First-principles data

With PBEsol, we obtain for an Ag(Ru) center (site 2 of 4) in trigonal Ru-Co-Cu compound Ru₂Co₄Cu (space group P3m1) (8.33% Ag) a density of states within about 0.4 eV of the Fermi level of 1.059 states/eV per atom, a spin polarisation near the Fermi level of -25.99 %, a net spin moment of the cell of 35.67 μB and a largest spin moment on one atom of 1.682 μB.